Computed values

Q: What does r2SCAN+rVV10 give for orthorhombic AgYBaSe₃ (Cmcm) (at T = 300 K)?
A: The third- to second-order force ratio F_3/F_2 in percent at classical thermal displacements is 21, the percent of heat-carrying phonon scattering due to four-phonon processes is 11 and the Wigner coherence term as a percentage of total κ_L is 7.

Task: estimate the DFT (r2SCAN) result for tetragonal MgP₂ (P4₃2₁2) (at T = 300 K).
Answer: third- to second-order force ratio F_3/F_2 in percent at classical thermal displacements 19, percent of heat-carrying phonon scattering due to four-phonon processes 7 and Wigner coherence term as a percentage of total κ_L 2

Task: estimate the DFT (r2SCAN) result for cubic Sn₂Ca₆NF (Fm3̄m) (at T = 300 K).
Answer: third- to second-order force ratio F_3/F_2 in percent at classical thermal displacements 15, percent of heat-carrying phonon scattering due to four-phonon processes 16 and Wigner coherence term as a percentage of total κ_L 8

Q: What does r2SCAN+rVV10 give for orthorhombic Gd₂BaTe₄ (Pnma) (at T = 300 K)?
A: The third- to second-order force ratio F_3/F_2 in percent at classical thermal displacements is 20, the percent of heat-carrying phonon scattering due to four-phonon processes is 7 and the Wigner coherence term as a percentage of total κ_L is 11.

Task: estimate the r2SCAN+U result for monoclinic IrGaMnO₆ (C2/c) (at T = 600 K).
Answer: third- to second-order force ratio F_3/F_2 in percent at classical thermal displacements 21, percent of heat-carrying phonon scattering due to four-phonon processes 7 and Wigner coherence term as a percentage of total κ_L 10

Task: estimate the r2SCAN+U result for Sr2FeAsO6 (Fm-3m) (at 600 K).
Answer: third- to second-order force ratio F_3/F_2 in percent at classical thermal displacements 21, percent of heat-carrying phonon scattering due to four-phonon processes 27 and Wigner coherence term as a percentage of total κ_L 22

Q: What does r2SCAN+U give for cubic Cr₄CoMgO₈ (F4̄3m) (at T = 300 K)?
A: The third- to second-order force ratio F_3/F_2 in percent at classical thermal displacements is 15, the percent of heat-carrying phonon scattering due to four-phonon processes is 4 and the Wigner coherence term as a percentage of total κ_L is 1.

Q: What does DFT (r2SCAN) give for rhombohedral Sr₆CaSnB₆O₁₈ (R3̄) (at T = 300 K)?
A: The third- to second-order force ratio F_3/F_2 in percent at classical thermal displacements is 14, the percent of heat-carrying phonon scattering due to four-phonon processes is 11 and the Wigner coherence term as a percentage of total κ_L is 25.

Task: estimate the r2SCAN+rVV10 result for tetragonal NiKPS₄ (P4₂/mnm) (at T = 300 K).
Answer: third- to second-order force ratio F_3/F_2 in percent at classical thermal displacements 17, percent of heat-carrying phonon scattering due to four-phonon processes 18 and Wigner coherence term as a percentage of total κ_L 26

Q: What does DFT (r2SCAN) give for triclinic cadmium pyroborate (P1̄) (at T = 300 K)?
A: The third- to second-order force ratio F_3/F_2 in percent at classical thermal displacements is 14, the percent of heat-carrying phonon scattering due to four-phonon processes is 20 and the Wigner coherence term as a percentage of total κ_L is 16.

Task: estimate the DFT (r2SCAN) result for orthorhombic VMg₂N₃ (Cmc2₁) (at T = 300 K).
Answer: third- to second-order force ratio F_3/F_2 in percent at classical thermal displacements 14, percent of heat-carrying phonon scattering due to four-phonon processes 3 and Wigner coherence term as a percentage of total κ_L 1

Task: estimate the DFT (r2SCAN) result for cubic ordered Zr₀.₁₂₅Ti₀.₈₇₅N (Fm3̄m) (at T = 600 K).
Answer: third- to second-order force ratio F_3/F_2 in percent at classical thermal displacements 20 and percent of heat-carrying phonon scattering due to four-phonon processes 27

Task: estimate the r2SCAN+rVV10 result for Ag2CdP2S6 (C2/c) (at 300 K).
Answer: third- to second-order force ratio F_3/F_2 in percent at classical thermal displacements 18, percent of heat-carrying phonon scattering due to four-phonon processes 26 and Wigner coherence term as a percentage of total κ_L 13

Q: What does r2SCAN+rVV10 give for 1T-hafnium disulfide (at T = 600 K)?
A: The third- to second-order force ratio F_3/F_2 in percent at classical thermal displacements is 24, the percent of heat-carrying phonon scattering due to four-phonon processes is 11 and the Wigner coherence term as a percentage of total κ_L is 2.

Task: estimate the DFT (r2SCAN) result for BP3N6 (P21/c) (at 300 K).
Answer: third- to second-order force ratio F_3/F_2 in percent at classical thermal displacements 10, percent of heat-carrying phonon scattering due to four-phonon processes 2 and Wigner coherence term as a percentage of total κ_L 1

Task: estimate the r2SCAN+rVV10 result for orthorhombic MgBaS₂ (Pmmn) (at T = 300 K).
Answer: third- to second-order force ratio F_3/F_2 in percent at classical thermal displacements 19, percent of heat-carrying phonon scattering due to four-phonon processes 8 and Wigner coherence term as a percentage of total κ_L 5